DFT results

Task: estimate the DFT-r2SCAN result for AsGaInN (space group P3m1).
Answer: formation energy 0.13 eV per atom

Task: estimate the DFT-r2SCAN result for half-Heusler NiSbTi.
Answer: formation energy -0.56 eV per atom

Task: estimate the MACE-MPA-0 (machine-learned potential) result for NbMoCo6 (space group P-6m2).
Answer: formation energy -0.09 eV per atom

Q: What does MACE-MPA-0 (machine-learned potential) give for RuTaTiW (space group F-43m)?
A: The formation energy is -0.12 eV per atom.